DFT results

Y incorporated on the Sc sublattice in ScZr4N4 (I4/m) (site fraction 1/4) was studied in DFT-HSE06, where its substitution energy E_sub equals 0.57 eV.